Computed values

OsSiTe (space group Pmn2_1, no. 31) was studied in r²SCAN+rVV10, where its heat of formation equals -0.09 eV per atom.
Within r2SCAN, Ti3Zn4Ge3O16(10-1) (space group P-1, no. 2) is found to have a γ_surf of 1.00 J/m².
TiTh4N5 (space group Pmmn, no. 59) was studied in r2SCAN, where its heat of formation equals -1.73 eV per atom.
Sn2Ir (space group Fm-3m, no. 225) was studied in r2SCAN, where its heat of formation equals -0.30 eV per atom.